First-principles data

4H-SiC (space group P63mc), Ge_C center, 4H phase, h site of the C sublattice, +2 charge state, spin moment 2 μB
functional: r²SCAN
remark: rough, as its electronic state depends on the k-points
Ge off-site displacement Δr: 0.05 Å